Calculated properties

## A15 V3Ir
DFT (LDA) results
ΔHf: -0.50 eV per atom

## Co4Nb2O9 in P-3c1
DFT-HSE06 results
calculated Eg (direct): 3.42 eV